With optB88-vdW, we obtain for Ba5Ga2Al3Sn [P-6m2, no. 187] (remark: doubtful: it includes the strain energy of another functional's geometry) an E_form of -0.54 eV atom⁻¹. With r2SCAN, we obtain for the (100) surface of Ti3Ta [Imm2] (7.0 Å film) a ⟨dNN⟩ of 2.729 Å, a z_max − z_min of the slab's atomic positions of 5.513 Å and a closest atom–atom distance of 2.566 Å. With r2SCAN, we obtain for BaCaGe(100) [Pnma, no. 62] (4.2 Å slab) a calculated smallest direct gap of 0.469 eV. With PBEsol, we obtain for Ca3InN3(001) [Cmcm, no. 63] (10.0 Å slab) a specific surface energy of 0.65 J/m². With PBEsol, we obtain for a neutral Mg monovacancy in MgPt2Ni [P4/mmm, no. 123] (periodic cell with 32 atoms) (remark: doubtful) a net μ_spin per cell of 5.326 μB. With PBEsol, we obtain for a neutral In monovacancy (site 1 of 2) in In2Ga6N7As [P3m1, no. 156] (48-atom supercell, elemental reference states) a defect formation enthalpy ΔHf of 4.86 eV. With HSE06, we obtain for TaAu4(110) [I4/mmm, no. 139] (4.1 Å slab) (remark: doubtful: it includes the strain energy of another functional's geometry) a specific surface energy of 1.38 J/m². With HSEsol, we obtain for TaFeGe [P-62m] (remark: doubtful: the cells may be in different spin or electronic states, so their differences needn't come from the stated change) an electronic DOS in a window of about ±0.4 eV centered on the Fermi energy of 0.422 states/eV per atom. Calculations on P substituting for Si (site 1 of 4) in TiSi4TaC6 [P3m1] (1 in 16) with HSE06 yield an electronic DOS in a window of about ±0.4 eV centered on the Fermi energy of 0.119 states/eV per atom. With PBEsol, we obtain for a neutral Al monovacancy in TiAl2 [I4/mmm, no. 139] (in the titanium-rich limit, using a cell of 27 atoms) a defect formation enthalpy ΔHf of 1.24 eV. Calculations on Fe on the Ir site in Ir2Co3 [I4/mmm, no. 139] (1-in-10 replacement) with r2SCAN (remark: doubtful: it relaxed to a cell whose proportions differ from the given one's by over 8%) yield an electronic DOS in a window of about ±0.4 eV centered on the Fermi energy of 1.050 states/eV per atom, a spin polarization near EF of -42.30 %, a net μ_spin per cell of 35.66 μB and a highest spin moment of any atom of 3.248 μB. With r2SCAN+SOC, we obtain for W4B3 [C2/m] a calculated bandgap energy of 0.00 eV. With r2SCAN, we obtain for the (100) surface of Zr2Co2Al [P4/mbm] (10.3 Å film) a ⟨dNN⟩ of 2.546 Å, a z_max − z_min of the slab's atomic positions of 9.200 Å and a closest atom–atom distance of 2.459 Å. With LDA, we obtain for a neutral O interstitial defect in TiMo3S8 [Pmm2, no. 25] (periodic cell with 24 atoms) an electronic DOS in a window of about ±0.4 eV centered on the Fermi energy of 0.237 states/eV per atom. With r2SCAN, we obtain for Zn5S4Se(100) [I-4m2, no. 119] (7.7 Å slab) a ⟨dNN⟩ of 2.291 Å, a z_max − z_min of the slab's atomic positions of 6.210 Å and a closest atom–atom distance of 2.260 Å. Calculations on SrCaIn2Al2Te4Se4 [P2, no. 3] with HSE06 yield a calculated bandgap energy of 1.76 eV.